Calculated properties

SiH3 on F-precovered Ir(211) (12.8 F/nm²), surface cell area 1.09 nm² by rev-vdW-DF2 (remark: the layer rearranges into a higher form than its reference, and a lower one may exist; a pose with a barely broken bond is lower; an adsorbed state may be short-lived) → closest Si(ads)–Ir(surf) contact 2.30 Å, closest H(ads)–Ir(surf) contact 1.66 Å, largest Si-H bond length inside the adsorbate 1.83 Å